Calculated properties

r²SCAN run on HfO2 (space group Pca21), Si on Hf's site next to interstitial H, charge +1, C1 symmetry, atom: the defect's H, with 1 O and 1 Hf as neighbours finished: ∠O–H–Hf = 140 °, H...O separation to the closest acceptor toward which the O-H bond is directed = 1.81 Å, oxygen–oxygen distance from the donor to the closest acceptor that its O–H bond points towards = 2.69 Å, ∠O–H···O (nearest acceptor faced by O–H) = 148 °